Calculated properties

Within HSE06, CaBiO2I(110) surface (Cmcm) (20.9 Å film) is found to have a calculated band gap of 3.94 eV.
Ru6CuRhAl16 (C2/m) was studied in r²SCAN, where its volume equals 13.8 Å³/atom.